compound; symmetry; system; theory; remark; result; experiment
argutite (germanium dioxide); -; (001) surface, 5.8 Å thick; PBEsol; -; E_surf 1.48 J/m2; -
orthorhombic nickel monosilicide (001) surface; No. 62; 8.3 Å thick; PBEsol; -; E_surf 2.18 J/m2; -
1T-hafnium diselenide; No. 164; two-dimensional (2D) nanosheet, 3-layer slab; PBE+D3(BJ); -; electron affinity (EA) 5.06 eV; -
AuAg3; P-6m2; Pt substituting for Au, 11.1% Pt; WC; -; DOS within ~0.4 eV of E_F 0.306 states/eV per atom; -
CrB-type calcium monosilicide (001) surface; -; 9.7 Å thick; PET-OMat-S (machine-learned potential); -; E_surf 0.84 J/m2; -
TiW (100) surface; No. 65; 9.4 Å thick; EAM (force field); -; E_surf 2.25 J/m2; -
RuNiAl₂ (110) surface; No. 123; 4.2 Å thick; MACE-MPA-0 (machine-learned potential); -; E_surf 1.97 J/m2; -
Bi₄Sb₂STe₈; No. 12; two-dimensional (2D) nanosheet, 1 monolayer; PBE; -; electron affinity (EA) 4.33 eV; -
Mg₂InAl₃O₈; No. 8; neutral O vacancy (site 7 of 8), 56 atoms/cell; PBE; -; "mean outward displacement of first-shell atoms from the defect site -0.034 Å; maximum host-atom displacement 0.050 Å"; -
Ag7Au5In2Sn2; I-42m; -; PET-MAD-S 1.6 (machine-learned potential); -; "Voigt–Reuss–Hill shear modulus 13.58 GPa; isotropic Young's modulus in the Voigt–Reuss–Hill (VRH) scheme 38.64 GPa; maximum zone-centre vibrational frequency of the computational cell 147.6 cm-1; mixing enthalpy with respect to P4/mmm Ag₆InSn and P4/mmm Au₆InSn -34.56 meV atom⁻¹"; -
W₂SSe₃; No. 156; neutral Se vacancy (site 1 of 3), 24 atoms/cell; HSEsol; -; "calculated largest energy gap near the Fermi level 1.067 eV; calculated HOMO-LUMO energy gap ΔE_HL 1.067 eV"; -
TiAl2; I41/amd; (001) surface, 12.1 Å film; PBEsol; -; "mean nearest-neighbour distance 2.712 Å; film thickness t from the outermost nuclear positions 10.25 Å; minimum atomic pair distance r_min 2.674 Å"; -
villiaumite (sodium fluoride); -; Cd-on-Na substitution, 1-in-16 replacement; PBE; -; "calculated largest energy gap near the Fermi level 4.125 eV; calculated HOMO-LUMO energy gap ΔE_HL 0.000 eV"; undoped NaF (Fm-3m): band gap = 11.0 eV
BiSbSeTe2; P2/m; -; optB88-vdW; doubtful: it includes the strain energy of another functional's geometry; ΔE_f -0.25 eV per atom; -
In₃PSb₂; No. 156; -; PBEsol; -; mean atomic volume 31.4 Å³/atom; -
wurtzite CdTe; P63mc; (10-10) surface, 12.1 Å film; PET-OMAD-S+D3(BJ) (machine-learned potential); -; E_surf 0.44 J/m2; -
Cd3Se2Te; P3m1; (11-20) surface, 6.6 Å film; TPSS; -; electron affinity (EA) 3.84 eV; -
SrAlInS₄; No. 40; -; PBE+D3(BJ); -; hole effective mass (harmonic mean over directions) 1.016 mₑ; -
rock-salt hafnium nitride (001) surface; No. 225; 9.1 Å thick; PBEsol; -; work function φ 2.31 eV; HfN (Fm-3m): work function = 3.7 eV
Al2SeS; -; neutral Al vacancy (next to 1 Al and 3 Se) in a sheet, 36-atom cell, from the pure elements; revPBE+D3(BJ); doubtful: it includes the strain energy of another functional's geometry; defect formation energy 2.44 eV; -
MgZnI₄; No. 10; two-dimensional (2D) nanosheet, 2-layer slab; PBEsol+D3(BJ); -; electron effective mass 0.52 mₑ; -
Sn₃PtTe₈; No. 164; -; r2SCAN; -; calculated energy band gap 0.00 eV; -
Zn₄SiGe₃N₈; No. 1; -; PBE; -; "ρ 5.340 g cm⁻³; mean nearest-neighbour distance 1.873 Å; lattice constant a 5.469 Å; b 5.504 Å; lattice parameter c 6.402 Å; avg. distance from Ge to its 4 NNs 1.890 Å"; -
VSeS; No. 187; neutral S vacancy (site 1 of 2), 36 atoms/cell; PBE+D3(BJ); -; "mean outward displacement of first-shell atoms from the defect site 0.431 Å; maximum host-atom displacement 1.206 Å"; -